{"formula": "niobium-doped WSe2 containing 40 mol% MoSe2, with a dopant concentration of 10^20.6 cm⁻³, grown at 1100 °C and anion share 0.65", "xc": "VASP (PBEsol with hybrid band edges)", "remark": "an upper limit", "log10 of the compensating charge per cm³": 12}
{"formula": "BAs:Be (N_Be = 10^19.34 cm⁻³, T_growth = 875 °C, anion share = 1)", "xc": "Our DFT code (r²SCAN)", "remark": "an upper limit", "log10 of the compensating charge per cm³": 12}
{"formula": "solid solution of 45 mol% GaAs in GaSb, Zn-doped at a level of 10^17.8 cm⁻³, grown under hydrogen (10^−1 bar, 700 °C, anion share 0.5) and thermally annealed at 450 °C", "xc": "Our DFT code (r²SCAN)", "remark": "an upper limit", "log10 of the compensating charge per cm³": 12}
{"formula": "phosphorus-doped MoS2 containing 15 mol% WS2, with a dopant concentration of 10^17.85 cm⁻³, grown at 650 °C and anion share 0.7", "xc": "VASP (PBEsol with hybrid band edges)", "remark": "an upper limit", "log10 of the compensating charge per cm³": 12}
{"formula": "magnesium-doped AlSb with a dopant concentration of 10^17.6 cm⁻³, annealed at 450 °C after growth at 680 °C, an anion share of 0.3 and a hydrogen partial pressure of 10^−1 bar", "xc": "Our DFT code (r²SCAN)", "remark": "an upper limit", "log10 of the compensating charge per cm³": 12}
{"formula": "arsenic-doped CdTe containing 25 mol% ZnTe, with a dopant concentration of 10^17.4 cm⁻³, grown at 420 °C and anion share 0.2", "xc": "VASP (PBEsol)", "remark": "an upper limit", "log10 of the compensating charge per cm³": 12}
{"formula": "niobium-doped WSe2 containing 10 mol% MoSe2, with a dopant concentration of 10^20.6 cm⁻³, grown at 800 °C and anion share 0.6", "xc": "VASP (PBEsol with hybrid band edges)", "remark": "an upper limit", "log10 of the compensating charge per cm³": 12}
{"formula": "WS2:Ta (N_Ta = 10^20.35 cm⁻³, T_growth = 700 °C, anion share = 0.1)", "xc": "VASP (PBEsol)", "remark": "an upper limit", "log10 of the compensating charge per cm³": 12}
{"formula": "CdTe:Na (N_Na = 10^19.6 cm⁻³, T_growth = 1000 °C, anion share = 1)", "xc": "HSE (33% exact exchange) defect energies in mass action", "log10 of the compensating charge per cm³": 19.08}
{"formula": "CuI:Se (N_Se = 10^15 cm⁻³, T_growth = 250 °C, anion share = 0.85)", "xc": "HSE (33% exact exchange) defect energies in mass action", "remark": "an upper limit", "log10 of the compensating charge per cm³": 12}
{"formula": "niobium-doped WS2 containing 30 mol% MoS2, with a dopant concentration of 10^20.7 cm⁻³, grown at 1000 °C and anion share 0.9", "xc": "VASP (PBEsol with hybrid band edges)", "remark": "an upper limit", "log10 of the compensating charge per cm³": 12}
{"formula": "aluminum-doped 4H-SiC with a doping concentration of 10^17.9 cm⁻³, annealed at 1250 °C after growth at 1400 °C, an anion share of 1 and a hydrogen pressure of 10^−3 bar", "xc": "HSE06 defect energies in mass action", "remark": "hydrogen from H2 or its compound with the anion, whichever gives it the lower chemical potential; an upper limit", "log10 of the compensating charge per cm³": 12}
{"formula": "CuGaS2, doped with 10^15 cm⁻³ Zn, grown at 920 °C with anion share 1 and copper share 1", "xc": "HSE (33% exact exchange) defect energies with mass action", "log10 of the compensating charge per cm³": 17.23, "supersaturation [eV]": -1.36}
{"formula": "GeO2, doped with 10^15 cm⁻³ Al, grown at 1050 °C with anion share 1 and 10^0 bar of hydrogen, annealed at 1000 °C", "xc": "Our DFT code (r²SCAN)", "remark": "hydrogen from H2 or its compound with the anion, whichever gives it the lower chemical potential; an upper limit", "log10 of the compensating charge per cm³": 12}
{"formula": "Si with 5% Ge, doped with 10^15.4 cm⁻³ B, grown at 700 °C", "xc": "VASP (PBEsol with hybrid band edges)", "remark": "an upper limit", "log10 of the compensating charge per cm³": 12}
{"formula": "Ge, doped with 10^20.03 cm⁻³ Ga, grown at 900 °C", "xc": "VASP (PBEsol)", "remark": "an upper limit", "log10 of the compensating charge per cm³": 12}
{"formula": "beryllium-doped GaP with a dopant concentration of 10^17 cm⁻³, annealed at 550 °C after growth at 720 °C, an anion share of 0.3 and a hydrogen partial pressure of 10^−1 bar", "xc": "VASP (PBEsol with hybrid band edges)", "remark": "an upper limit", "log10 of the compensating charge per cm³": 12}
{"formula": "MgTe with 17% ZnTe, doped with 10^15.6 cm⁻³ N, grown at 600 °C with anion share 0.7 and 10^0 bar of hydrogen, annealed at 600 °C", "xc": "VASP (PBEsol)", "remark": "an upper limit", "log10 of the compensating charge per cm³": 12}
{"formula": "cadmium-doped InSe containing 40 mol% GaSe, with a dopant concentration of 10^16.7 cm⁻³, grown at 650 °C and anion share 0.89", "xc": "VASP (PBEsol with hybrid band edges)", "log10 of the compensating charge per cm³": 16.83}
{"formula": "diamond (C) with 10^19 cm⁻³ of beryllium incorporated during growth at 1700 °C", "xc": "Our DFT code (r²SCAN)", "remark": "an upper limit", "log10 of the compensating charge per cm³": 12}
{"formula": "beryllium-doped GaAs containing 40 mol% GaP, with a dopant concentration of 10^18.25 cm⁻³, grown at 900 °C and anion share 0.4", "xc": "Our DFT code (r²SCAN)", "remark": "an upper limit", "log10 of the compensating charge per cm³": 12}
{"formula": "MoS2, doped with 10^20.5 cm⁻³ Nb, grown at 1100 °C with anion share 0.8", "xc": "VASP (PBEsol)", "remark": "an upper limit", "log10 of the compensating charge per cm³": 12}
{"formula": "silicon (dopant: boron, concentration: 10^19.45 atoms/cm³, growth temperature: 1200 °C)", "xc": "HSE (25% exact exchange in Si, 33% in Ge) defect energies with mass action", "remark": "an upper limit", "log10 of the compensating charge per cm³": 12}
{"formula": "niobium-doped WSe2 containing 30 mol% WS2, with a dopant concentration of 10^20.62 cm⁻³, grown at 820 °C and anion share 0.7", "xc": "HSE06 defect energies with mass action", "remark": "an upper limit", "log10 of the compensating charge per cm³": 12}